Computed values

Experiment gives KO4Cl (Pnma) a formation enthalpy of -433 kJ/mol (298 K). At the r²SCAN+D4 level, KO4Cl [P42/nmc] (remark: doubtful: it includes the strain energy of another functional's geometry) shows a formation energy of -0.8 eV atom⁻¹.